Computed values

| formula | space group | case | theory | volume per atom [A^3/atom] |
|---|---|---|---|---|
| CuInSn | P4mm, No. 99 | P = 1 GPa | GGA-PBEsol | 20.0 |
| Mo$_3$Ru$_3$AgAl | Pmm2, No. 25 | - | GGA-PBEsol | 14.7 |
| PdNiInSn | P4mm, No. 99 | -1.2% uniaxial strain parallel to [001] | GGA-PBEsol | 17.2 |
| Ag3PSe4 | P-43m | - | GGA-PBEsol | 24.3 |